{"formula": "underdense amorphous InGaZnO₄ of density 5.53 g/cm³", "case": "Zn atom (neighbours O at 1.87, 2.02, 2.08 and 2.20 Å; H at 1.69 Å; nearest metal In at 2.90 Å; 1.69 Å from the defect) at interstitial H (charge 0; as H on metal; nearest metals Zn at 1.7 Å, In at 2.4 Å, Zn at 2.7 Å, Zn at 3.0 Å and Zn at 3.8 Å)", "xc": "HSE06 on r2SCAN geometries", "remark": "a learned potential made the glass; the structure isn't a minimum in HSE06; this form is never the stable one in HSE06", "net s spin on the atom (in its PAW sphere) [electrons]": -0.012, "net p spin on the atom (in its PAW sphere) [electrons]": 0.018, "net d spin on the atom (in its PAW sphere) [electrons]": 0.083}